First-principles data

When a copper substitutional on arsenic (Cu_As) in monoclinic arsenic(III) telluride (4i Wyckoff site, 6 Te neighbours, mean distance 2.87 Å) is calculated with HSE06 (remark: this charge state isn't settled), the closest copper–tellurium distance, charge state +2 is 2.51 Å, the Cu displacement from the ideal lattice site, charge state +2 is 0.20 Å, the closest copper–tellurium distance, charge state -2 is 2.53 Å and the Cu displacement from the ideal lattice site, charge state -2 is 0.69 Å.